2H-CuCrO2, 600 K by r2SCAN+U => a-axis lattice thermal conductivity 24 W m⁻¹ K⁻¹, lattice thermal conductivity κl in the b direction 24 W m⁻¹ K⁻¹, c-axis lattice thermal conductivity 34 W m⁻¹ K⁻¹
BaTm2ZnO5 in Pnma, at 300 K by r2SCAN => phononic part of the thermal conductivity 4.6 W m⁻¹ K⁻¹, isotopically pure κph 4.6 W m⁻¹ K⁻¹, phonon thermal conductivity κph in grains of size 100 nm 3.1 W m⁻¹ K⁻¹, lattice heat diffusivity 1.7 mm²/s, volumetric specific heat at constant volume 2.61 MJ/(m³ K), anharmonic phonon line width in % of frequency (heat-capacity-weighted average) 2.8